Computed values

Within r2SCAN+rVV10, HgGeTe (space group P3m1, #156) is found to have an E_f of 0.02 eV atom⁻¹.

Within r²SCAN, YCo₂Cu (space group R3̄m, #166) is found to have an E_f of -0.14 eV atom⁻¹.

TaCo₄Ge₄ (space group C2/m, #12) was studied in r²SCAN, where its E_f equals 0.01 eV atom⁻¹.

Nb₄B (space group Pmc2₁, #26) was studied in r²SCAN, where its E_f equals -0.32 eV atom⁻¹.